Computed values

## Br6CdGe (R-3, rhombohedral)
SevenNet-l3i5 (machine-learned potential) results
volume: 29.7 Å³/atom

## Co2In2Sr (I4/mmm, tetragonal)
DFT-PBEsol results
calculated density: 7.287 g/cc
mean nearest-neighbour (NN) spacing: 2.585 Å
unit-cell parameter a: 4.398 Å
unit-cell edge length c: 10.25 Å
average distance from the Co site to its 5 nearest neighbors: 2.554 Å

## Ca6Se3O2 (C2/m)
DFT (r2SCAN) results
volume: 22.7 Å³/atom

## Ca3BAsO3 (P63/mmc)
DFT-PBEsol results
remark: without LO-TO splitting
highest-frequency Γ mode without LO–TO splitting: 1286 cm-1

## La2LiNbO6 (P21/c, monoclinic)
mTASK results
electron effective mass m*: 2.29 m0

## Ni2O4Pb (Fd-3m, cubic)
DFT (r2SCAN) results
computed Eg: 0.00 eV

## Al2BaSe6Si (P1, triclinic), -1.2% biaxial strain parallel to (010)
DFT (r2SCAN) results
strain energy per atom: 1.493 meV/atom
average in-plane stress (tensile positive): -0.750 GPa

## MgCd3Se4 (P-43m)
r2SCAN+D3(BJ)-ATM results
frequency of the highest optical mode at Γ in the computed cell: 281.3 cm-1

## SnGe5C2 (R3m), -1.5% biaxial strain in the (0001) plane
GFN1-xTB (tight binding) results
computed Eg: 0.00 eV

## ZnTeO4 (P2/c), +1.2% biaxial strain in the (010) plane
hybrid DFT (HSE06) results
volume: 11.4 Å³/atom

## LaPdPtY (Amm2, orthorhombic)
DFT-PBEsol results
DOS within ~0.2 eV of EF: 0.674 states/eV per atom
Fermi-surface average of vF: 4.674 10⁵ m/s
shear modulus (VRH average): 28.68 GPa
Young's modulus (Voigt–Reuss–Hill average): 77.96 GPa
Drude ħω_p (rms average over x, y and z): 4.414 eV
(ρλ)_avg over directions: 13.48 10⁻¹⁶ Ω m²

## stannite CdCu2SiTe4 (I-42m, tetragonal)
hybrid DFT (HSE06) results
volume: 28.3 Å³/atom

## C3Hf2Nb3Ti (R3, rhombohedral)
HSE12 results
volume: 14.4 Å³/atom

## Ba4InP4Tl3 (Cm, monoclinic)
DFT (r2SCAN) results
remark: doubtful
electron effective mass m*: 1.00 m0

## Br5GaK4 (I4, tetragonal), +3% biaxial strain parallel to (001)
DFT-PBEsol results
strain energy per atom: 7.055 meV/atom
average in-plane stress (tensile positive): 1.014 GPa

## Ag3FS (R3, rhombohedral)
SevenNet-0 (machine-learned potential) results
c44: 7.29 GPa
VRH Poisson's ratio: 0.406
polycrystalline longitudinal elastic wave velocity vl: 2.854 km/s
S-wave velocity of the polycrystalline material: 1.136 km/s
Debye temperature (elastic): 140.9 K

## CoNi3Ta2 (R-3m, rhombohedral)
EAM (force field) results
incompressibility: 178 GPa

## MgZnCdO3 (P1)
hybrid DFT (HSE06) results
remark: doubtful: it includes the strain energy of another functional's geometry
ΔE_mix vs. Cc MgZn2O3 and Cc MgCd2O3: 8.192 meV/atom

## anti-ThCr2Si2-type BiLa2O2, (001) biaxial strain, ε∥ = +1.6%, ε⊥ = 0
DFT (r2SCAN) results
DOS within ~0.2 eV of EF: 0.160 states/eV per atom
strain energy per atom: 6.214 meV/atom
average in-plane stress (tensile positive): 2.520 GPa

## BaHgNaSb (F-43m, cubic)
HSEsol results
computed lowest direct band-gap energy E_dir: 1.292 eV

## LuSe4Ta (P2/c, monoclinic)
HSE03 results
computed Eg: 1.00 eV

## LaYAg2Te4 (P21)
hybrid DFT (HSE06) results
calculated density: 6.267 g/cc
mean nearest-neighbour (NN) spacing: 2.935 Å
unit-cell parameter a: 4.709 Å
lattice parameter b: 14.87 Å
unit-cell edge length c: 7.219 Å
conventional-cell β: 90.41 deg

## BaPtSrZn (R3m, rhombohedral)
hybrid DFT (HSE06) results
DOS within ~0.2 eV of EF: 0.515 states/eV per atom

## As3SScY3 (Amm2, orthorhombic)
hybrid DFT (HSE06) results
formation energy: -1.88 eV per atom